Computed values

Q: What does r²SCAN give for Sn4H8N2S2 (C2/c) (-2% biaxial strain in the (001) plane)?
A: The hole mass (harmonic mean over directions) is 2.220 m_e.